PBEsol predicts that CuLiSrO2 in #115 (superlattice, 2/2 stacking) (remark: doubtful: two programs disagree under PBEsol) has a directionally averaged hole effective mass (harmonic mean) of 1.110 m₀.

SOGGA predicts that BiMg2Ba2SbH2 in #99 (superlattice, 1/1 stacking) has a directionally averaged hole effective mass (harmonic mean) of 0.286 m₀.

LDA predicts that BaHI in #129 has a directionally averaged hole effective mass (harmonic mean) of 0.639 m₀.

MVS predicts that LuGdO3 in #164 (superlattice, 2/2 stacking) has a directionally averaged hole effective mass (harmonic mean) of 1.017 m₀ and a largest local spin magnetic moment μ_spin of 6.749 Bohr magnetons.

PBEsol predicts that CdAgCsSe2 in #119 has a directionally averaged hole effective mass (harmonic mean) of 0.413 m₀.

mBJ predicts that Al2IrCoBe8 in #115 (superlattice, 1/1 stacking) has a directionally averaged hole effective mass (harmonic mean) of 0.292 m₀ and a median optical transition energy E_med of 2.773 eV.

r2SCAN gives Cs2MnCdBr6 in P-3m1 (1 + 1 superlattice) (remark: doubtful) a directionally averaged hole effective mass (harmonic mean) of 1.702 m₀.

r2SCAN predicts that Nb2CoIrSi2 in P-4m2 (1 + 1 superlattice) has a directionally averaged hole effective mass (harmonic mean) of 0.309 m₀, a G_Hill of 103.0 GPa, a Young's modulus (Voigt–Reuss–Hill average) of 266.0 GPa, a νH of 0.291, a longitudinal acoustic velocity (polycrystalline average) of 6.391 km s⁻¹ and an aggregate shear-wave velocity VS of 3.472 km s⁻¹.